First-principles data

chlorine-terminated Si(111) surface, reaction SiH4(g) + Cl* → SiH3* + HCl(g) (exchange with a surface group; the two bonds swap partners) at a surface Si atom, lateral cell size 1.15 nm² by RPBE//r2SCAN+rVV10 (remark: not checked against measurements) => ΔE_ads of the pre-reaction complex (negative when bound) 0.06 eV, reaction energy from separated reactants to separated products 0.76 eV, energy of the adsorbed products relative to the separated reactants, prior to desorption 0.79 eV, E_des of the gas-phase product -0.04 eV
α-cristobalite SiO2(101) surface with 4.9 single silanol groups/nm², reaction O-InEt2* + NH3 → O-InEt(NH2)* + C2H6 (co-reactant's ligand exchange; following O-H* + InEt3 → O-InEt2* + C2H6; the grafted In is bonded to one O and one OH of the surface), lateral cell size 1.63 nm² by HSE06-D3(BJ)//r2SCAN+rVV10 (remark: not checked against measurements; includes a rearrangement of the surface) => ΔE_ads of the pre-reaction complex (negative when bound) -0.83 eV